* interstitial H in non-crystalline InGaZnO4, mean over sites: HISS (remark: a learned potential made the glass; not checked against measurements; some of its traps are shallow in r2SCAN, and may ionise in a larger cell) energy as a hydroxyl beside two trapped electrons less that as a hydride (charge -1) -0.18 eV